DFT results

ordered Hf₀.₅Zr₀.₅O₂ (space group Pc), Mg(Hf)-Y(Zr) associate, polar orthorhombic phase, Hf and Zr in alternate (001) planes, charge -1, atom: Y with 8 O at 2.21 to 3.04 Å, part of the defect; r2SCAN; QTAIM atomic charge of Y in the ground state: 2.24 e
cubic Y2O3 (space group Ia-3), Zr on Y's site next to a vacancy of O, charge -1, on the Y site with 6 O at 2.25 to 2.33 Å, atom: Y with 5 O at 2.23 to 2.34 Å, 2.3 Å from the defect; r2SCAN (remark: the ground state's spin is unsure; the vacancy's electrons may be shared out unevenly); QTAIM atomic charge of Y in the ground state: 1.63 e; Bader charge difference Δq of Y (defective minus pristine crystal): -0.57 e
Nb4N3 (space group I4/mmm), Y on Nb's site, the lowest of the inequivalent sites; r2SCAN; QTAIM atomic charge q(Y): 1.72 e; local magnetic moment on Y: 0 μB; relaxation volume: 6.4 Å^3; nearest Y–N separation: 2.28 Å
molybdenum monocarbide (MoC) (space group P6̄m2), point defect Y(Mo); r2SCAN; QTAIM atomic charge q(Y): 1.62 e; local magnetic moment on Y: 0 μB; relaxation volume: 8.8 Å^3; nearest Y–C separation: 2.34 Å; nearest Y–Mo separation: 2.85 Å
m-hafnium oxide, Mg(Hf)-Y(Hf) associate, charge -1, atom: Y with 7 O at 2.17 to 2.85 Å, part of the defect; r2SCAN; QTAIM atomic charge of Y in the ground state: 2.22 e
additional yttrium atom in the amorphous Pd₈₀Si₂₀ matrix, relaxed from the largest voids, mean over sites; r2SCAN (remark: a learned potential made the glass); Bader partial charge of yttrium at the transition state of the lowest-activation-energy hop: 1.76 e; Bader atomic volume of Y at the saddle point of the lowest-barrier jump: 13.7 Å^3; μ(Y) at the saddle point, lowest-barrier hop: 0 μB; distance from Y to its nearest atom at the easiest hop's saddle: 2.73 Å
wurtzite aluminum nitride, B(Al)-Y(Al) associate, charge 0, atom: Y with 5 N at 2.15 to 2.68 Å, part of the defect; r2SCAN; QTAIM atomic charge of Y in the ground state: 1.98 e
additional yttrium atom in the amorphous LaAlO₃ matrix, charge +3, mean over cells; r2SCAN (remark: a learned potential made the glass); Bader atomic charge of Y at the migration starting point: 2.20 e; net magnetic moment (spin) before the hop: 0.0 μB; minimum Y–neighbour separation at the beginning of the migration path: 2.19 Å; initial-state strain energy of the glass matrix for migration: 6.38 eV